Simulation summary

When substitutional Te on the O site (Te(O)) in monoclinic HfO2 in #14 (charge 0, on the O site with 3 Hf at 2.04 to 2.14 Å, atom: Hf with 6 O at 2.02 to 2.38 Å and 1 Te at 2.58 Å, 2.6 Å from the defect) is calculated with r2SCAN, the ground-state Bader charge of Hf is 2.44 e and the Hf Bader charge variation ΔQ with respect to the perfect lattice is -0.21 e.